formula & space group & functional & remark & energy of mixing from BaFI and SrFI in the P4/nmm structure [meV/atom] \\
\hline
BaSrF2I2 & Imma & GGA-PBE & doubtful: the cell and its end members may not have kept one structure & 10.49 \\